HISS run on stack of Al-doped HfO2/SiO2 on Si(001), interface 2, the first interface of SiO2 with HfO2 (remark: one small model of the interface; the same calculation in HSE06 missed its lab check) finished: EV(a-SiO2) − EV(a-HfO2) = -0.34 eV, height of the amorphous HfO2 conduction band edge above that of amorphous SiO2 = -1.85 eV
HSE06 on r²SCAN+rVV10 geometries run on single HfS2 sheet placed on a single polar sheet of CuInP2S6, √3×√3/1×1 supercell, twist angle 30°, polar layer strained to match, its polarization pointing toward HfS2, which is on its Cu side (remark: not checked against measurements) finished: VBO (HfS2 − polar layer) = -0.464 eV, HfS2 VBM with respect to the vacuum level below the polar layer = -7.648 eV, conduction band offset of HfS2 relative to the polar layer = -0.880 eV, ECB of HfS2 on the vacuum scale (zero in the vacuum beneath the polar layer) = -5.556 eV
HISS run on epitaxial Al0.25Ga0.75As/GaAs(001) stack with Al0.25Ga0.75As strained to the in-plane lattice constant of GaAs, interface-2 (remark: the alloy is an ordered stand-in; the same calculation in HSE06 missed its lab check) finished: valence band offset (VBM of GaAs less that of Al0.25Ga0.75As) = 0.15 eV
HSE06 run on amorphous HfO2 on amorphous InGa3Zn2O8, interface-1 (remark: one small model of the interface; this method missed its lab check) finished: EV(a-InGa3Zn2O8) − EV(a-HfO2) = -0.56 eV, height of the amorphous HfO2 conduction band edge above that of amorphous InGa3Zn2O8 = 3.25 eV
HISS run on Si(001)/SiO2/ZrO2 stack on the silicon substrate, interface 4, the lower (001) face of Si against SiO2 (remark: one small model of the interface; the same calculation in HSE06 missed its lab check) finished: valence-band offset between Si and amorphous SiO2, positive when the Si VBM is higher = 4.28 eV, ΔEC = EC(a-SiO2) − EC(Si) = 2.85 eV
r²SCAN+rVV10 run on single PtSe2 sheet placed on a single polar sheet of CuInP2Se6, √3×√3/1×1 supercell, twist angle 30°, polar layer strained to match, its polarization pointing away from PtSe2, which is on its Cu-free side (remark: not checked against measurements) finished: VBO (PtSe2 − polar layer) = 0.186 eV, PtSe2 VBM with respect to the vacuum level below the polar layer = -5.397 eV, conduction band offset of PtSe2 relative to the polar layer = 0.278 eV, ECB of PtSe2 on the vacuum scale (zero in the vacuum beneath the polar layer) = -3.831 eV
HISS run on stack of Si3N4 on the polar faces of GaN, Si3N4/N-polar GaN (000-1) interface, interface 2 (remark: one small model of the interface; the same calculation in HSE06 missed its lab check) finished: VBO (VBM of GaN minus VBM of amorphous Si3N4) = -0.22 eV, conduction band step going from GaN up to amorphous Si3N4 = 1.44 eV
HSE06 run on a stack of SiO2 on Si0.75Ge0.25(110) strained to Si, interface 1 (remark: one small model of the interface; this method missed its lab check) finished: VBO (VBM of Si0.75Ge0.25 minus VBM of amorphous SiO2) = 3.81 eV, conduction band step going from Si0.75Ge0.25 up to amorphous SiO2 = 2.77 eV
HSE06 run on amorphous La2O3 on amorphous SiO2, interface-2 (remark: one small model of the interface; this method missed its lab check) finished: EV(a-La2O3) − EV(a-SiO2) = 2.17 eV, height of the amorphous SiO2 conduction band edge above that of amorphous La2O3 = 0.58 eV
r2SCAN run on stack of SiO2 on GaN(1-100), interface-2 (remark: one small model of the interface; the same calculation in HSE06 missed its lab check) finished: VBO (VBM of GaN minus VBM of amorphous SiO2) = 0.99 eV, conduction band step going from GaN up to amorphous SiO2 = 3.01 eV
r2SCAN run on a stack of SiO2 on Si(111) (model 2), interface 1 (remark: one small model of the interface; the same calculation in HSE06 missed its lab check) finished: valence-band offset between Si and amorphous SiO2, positive when the Si VBM is higher = 3.22 eV, ΔEC = EC(a-SiO2) − EC(Si) = 2.38 eV
r2SCAN run on amorphous Al2O3 on amorphous InGaZn4O7, interface-1 (remark: one small model of the interface; the same calculation in HSE06 missed its lab check) finished: EV(a-InGaZn4O7) − EV(a-Al2O3) = -0.10 eV, height of the amorphous Al2O3 conduction band edge above that of amorphous InGaZn4O7 = 3.15 eV
HISS run on stack of SiO2 on the polar faces of 4H-SiC, interface 1, the Si face, (0001), of 4H-SiC against SiO2 (remark: one small model of the interface; the same calculation in HSE06 missed its lab check) finished: valence band offset (VBM of 4H-SiC less that of amorphous SiO2) = 2.56 eV, conduction band offset (CBM of amorphous SiO2 less that of 4H-SiC) = 2.30 eV
r²SCAN+rVV10 run on ZrS2 monolayer supported on a polar α-In2Se3-like Ga2Se3 monolayer, 1x1 on 1x1, misfit strain in the polar layer, its P away from ZrS2, 6-coordinate side at the interface (remark: not checked against measurements) finished: VBO (ZrS2 − polar layer) = -0.655 eV, ZrS2 VBM with respect to the vacuum level below the polar layer = -5.452 eV, conduction band offset of ZrS2 relative to the polar layer = -0.532 eV, ECB of ZrS2 on the vacuum scale (zero in the vacuum beneath the polar layer) = -3.936 eV
HISS run on amorphous HfO2 on amorphous In2O3, interface-2 (remark: one small model of the interface; the same calculation in HSE06 missed its lab check) finished: EV(a-In2O3) − EV(a-HfO2) = 0.02 eV, height of the amorphous HfO2 conduction band edge above that of amorphous In2O3 = 3.37 eV
TASK run on stack of amorphous Al2O3 on monolayer WSe2, interface-2 (remark: one small model of the interface; the same calculation in HSE06 missed its lab check) finished: valence band offset (VBM of monolayer WSe2 less that of amorphous Al2O3) = 1.66 eV, conduction band offset (CBM of amorphous Al2O3 less that of monolayer WSe2) = 2.97 eV
r²SCAN+rVV10 run on WS2 monolayer supported on a polar α-In2Se3-like Ga2S3 monolayer, (2×2)/(√3×√3)R30° supercell, polar layer strained to match, polarization pointing away from WS2 on its octahedral side (remark: not checked against measurements) finished: VBO (WS2 − polar layer) = 1.330 eV, WS2 VBM with respect to the vacuum level below the polar layer = -4.423 eV, conduction band offset of WS2 relative to the polar layer = 1.174 eV, ECB of WS2 on the vacuum scale (zero in the vacuum beneath the polar layer) = -2.464 eV
TASK run on stack of Al2O3 on Al0.25Ga0.75N(0001), Al2O3/Ga-polar Al0.25Ga0.75N (0001) interface, interface 1 (remark: one small model of the interface; the same calculation in HSE06 missed its lab check) finished: VBO (VBM of Al0.25Ga0.75N minus VBM of amorphous Al2O3) = 0.08 eV, conduction band step going from Al0.25Ga0.75N up to amorphous Al2O3 = 2.36 eV
r²SCAN+rVV10 run on monolayer H-MoTe2 on a polar monolayer of α-In2Se3-type Ga2S3, 1×1 on 1×1 cells, the polar layer strained to fit, the polar layer's dipole towards H-MoTe2, which lies on its fourfold side (remark: not checked against measurements) finished: valence band offset (H-MoTe2's edge minus the polar layer's) = 0.364 eV, valence band edge of H-MoTe2 relative to the vacuum below the polar layer = -6.683 eV, conduction band edge of H-MoTe2 relative to the vacuum below the polar layer = -5.488 eV
r2SCAN run on amorphous Al2O3 on amorphous Si3N4, interface-2 (remark: one small model of the interface; the same calculation in HSE06 missed its lab check) finished: EV(a-Si3N4) − EV(a-Al2O3) = 1.92 eV, height of the amorphous Al2O3 conduction band edge above that of amorphous Si3N4 = -1.10 eV
optB86b-vdW run on MoSe2 monolayer supported on a polar α-In2Se3-like In2S3 monolayer, 2×2/√3×√3 stacking, 30° rotation, mismatch taken up by the polar layer, its dipole and fourfold-coordinated side facing MoSe2 (remark: not checked against measurements) finished: VBO (MoSe2 − polar layer) = 0.073 eV, MoSe2 VBM with respect to the vacuum level below the polar layer = -6.967 eV, conduction band offset of MoSe2 relative to the polar layer = 0.297 eV, ECB of MoSe2 on the vacuum scale (zero in the vacuum beneath the polar layer) = -5.432 eV
TASK run on stack of Al2O3 on cation-terminated In0.5Ga0.5As(001), interface 1, the upper cation-terminated (001) face of In0.5Ga0.5As against Al2O3 (remark: one small model of the interface; the alloy is an ordered stand-in; the same calculation in HSE06 missed its lab check) finished: VBO (VBM of In0.5Ga0.5As minus VBM of amorphous Al2O3) = 1.89 eV, conduction band step going from In0.5Ga0.5As up to amorphous Al2O3 = 3.40 eV
HISS run on stack of amorphous SiO2 on amorphous InGaZnO4 (model 2), interface-2 (remark: one small model of the interface; the same calculation in HSE06 missed its lab check) finished: EV(a-InGaZnO4) − EV(a-SiO2) = 0.87 eV, height of the amorphous SiO2 conduction band edge above that of amorphous InGaZnO4 = 4.12 eV
HSE06+D3(BJ) run on stack of amorphous Al2O3 on SnO(001), interface-2 (remark: one small model of the interface; this method missed its lab check) finished: VBO (VBM of SnO minus VBM of amorphous Al2O3) = 3.37 eV, conduction band step going from SnO up to amorphous Al2O3 = 1.83 eV
HSE06 run on epitaxial In0.5Al0.5As/In0.5Ga0.5As(001) stack with In0.5Al0.5As strained to the in-plane lattice constant of In0.5Ga0.5As, interface-1 (remark: the alloy is an ordered stand-in; this method missed its lab check) finished: valence band offset (VBM of In0.5Ga0.5As less that of In0.5Al0.5As) = 0.22 eV
TASK run on GeO2/Ge(110) stack, interface-1 (remark: one small model of the interface; the same calculation in HSE06 missed its lab check) finished: valence-band offset between Ge and amorphous GeO2, positive when the Ge VBM is higher = 2.75 eV, ΔEC = EC(a-GeO2) − EC(Ge) = 1.75 eV
rev-vdW-DF2 run on HfSe2 monolayer supported on a polar α-In2Se3-like In2S3 monolayer, 1x1 on 1x1, misfit strain in the polar layer, its P away from HfSe2, 6-coordinate side at the interface (remark: not checked against measurements; rough, as the gap is nearly or fully closed) finished: VBO (HfSe2 − polar layer) = 1.187 eV, HfSe2 VBM with respect to the vacuum level below the polar layer = -4.323 eV, conduction band offset of HfSe2 relative to the polar layer = 0.400 eV, ECB of HfSe2 on the vacuum scale (zero in the vacuum beneath the polar layer) = -3.871 eV
HSE06 on r²SCAN+rVV10 geometries run on single GaS sheet placed on a single polar sheet of CuInP2S6, √3×√3/1×1 supercell, twist angle 30°, polar layer strained to match, its polarization pointing away from GaS, which is on its Cu-free side (remark: not checked against measurements) finished: VBO (GaS − polar layer) = 0.376 eV, GaS VBM with respect to the vacuum level below the polar layer = -6.231 eV, conduction band offset of GaS relative to the polar layer = 0.938 eV, ECB of GaS on the vacuum scale (zero in the vacuum beneath the polar layer) = -3.031 eV